DFT results

Crystal, Symmetry, Case, Functional, Result
monoclinic Co₄Fe₈V₃O₁₈(PO₄)₃, C2, transition: Néel, HSE06 fit to orders, Néel temperature in the mean-field approximation from a fit to HSE06 energies of magnetic configurations 487 K; paramagnetic Curie temperature θp by energy-mapping analysis with HSE06 -180 K; HSE06 spin-wave bandwidth from exchange constants fitted to magnetic orderings 88 meV; spin-wave speed c from a spin model fitted to HSE06 energies of magnetic orderings 15.4 km/s
monoclinic CuCdO₂, P2/c, -, DFT-HSE06, heat of formation -0.84 eV atom⁻¹